Calculated properties

## Au$_3$BiTe$_4$ in C2/m, on the lattice of Ag3BiTe4
TM results
N(E) within ~0.2 eV of E$_F$: 0.337 states/eV per atom

## TaRh in P4/nmm
LDA results
N(E) within ~0.2 eV of E$_F$: 0.800 states/eV per atom
average Fermi velocity: 3.575 10⁵ m/s

## EuAg$_2$Zn$_2$ in I4/mmm, on the lattice of CaAg2Zn2
PBEsol results
remark: doubtful
N(E) within ~0.2 eV of E$_F$: 1.033 states/eV per atom

## TaVSi$_2$P$_2$ in P4mm, on the lattice of TaVSi2As2
AM05 results
N(E) within ~0.2 eV of E$_F$: 0.298 states/eV per atom